Task: estimate the r²SCAN result for a Ge dangling bond (backed by two Si and one Ge) with added SH near the interface of SiO2 on relaxed Si0.5Ge0.5(001) (0.9 Å from interface 1 on the Si0.5Ge0.5 side) (remark: one site in one model; this method missed its lab check).
Answer: sulfur-hydrogen bond length, charge state 0 1.338 Å, S-H stretch harmonic vibrational frequency in the 0 charge state 2715 cm-1, anharmonic ν(S-H), q = 0 2620 cm-1, harmonic S–²H stretching frequency, charge state 0 1950 cm-1 and anharmonic S-D LVM wavenumber, q = 0 1900 cm-1